| compound | space group | system | functional | remark | result |
|---|---|---|---|---|---|
| monoclinic ordered PbS0.4Te0.6 | C2/m, #12 | arsenic at the tellurium position (site 1 of 2), site fraction 1/9 | WC | doubtful: it includes the strain energy of another functional's geometry | substitution energy E_sub 1.2 eV |
| tetragonal AuS2Tl (100) surface | P4/mbm, #127 | 7.4-Å-thick slab | HSE06 | - | γ_surf 0.1 J/m² |
| tetragonal B2La2N3Ni2Y | I4/mmm, #139 | - | MACE-MPA-0 (machine-learned potential) | - | enthalpy of formation -1.1 eV/atom |
| hexagonal C3GaV4 | P6_3/mmc, #194 | - | vdW-DF-cx | - | density of states within about 0.4 eV of the Fermi energy 0.428 states/eV per atom |
| rhombohedral As3S4Sc8Se | R-3m, #166 | - | r2SCAN | - | cell length a 7.563 Å; c 18.49 Å |
| monoclinic AsCa2Li8P3 | Pm, #6 | - | PBEsol | - | enthalpy of formation -0.8 eV/atom |
| orthorhombic BHf2N | Cmcm, #63 | neutral hafnium vacancy (7-fold site), 32-atom supercell, referenced to the pure elements | PET-MAD-S 1.6 (machine-learned potential) | - | formation energy 4.3 eV |
| LiUBO5 | P21/c | neutral O vacancy (site 2 of 5), 32-atom cell | PBEsol+SOC | doubtful: the moment doesn't fit the electron count, so bands are partly filled on this k-mesh | total spin magnetic moment of the cell 1.141 Bohr magnetons; maximum atom-resolved spin moment 0.995 Bohr magnetons; magnitude of the largest atomic orbital magnetic moment 1.787 Bohr magnetons |
| hexagonal Ni2SrZn3 | P6/mmm, #191 | - | r2SCAN | - | bulk elastic modulus 89 GPa |
| beta-YDS | C2/m, #12 | scandium at the yttrium position, with 25% scandium | HSE06 | - | cell length a 6.785 Å; lattice parameter b 8.856 Å; c 4.711 Å; average distance from the impurity site to the 6 nearest atoms 2.143 Å; relative change in volume per atom -3.259 % |
| hexagonal aluminium diboride | P6/mmm, #191 | phosphorus at the boron position, site fraction 1/48 | r2SCAN | - | density of states within about 0.4 eV of the Fermi energy 0.130 states/eV per atom |
| tetragonal CSb2Sc2Y2 | I4/mmm, #139 | bismuth at the antimony position, site fraction 1/10 | BEEF-vdW | - | density of states within about 0.4 eV of the Fermi energy 0.724 states/eV per atom |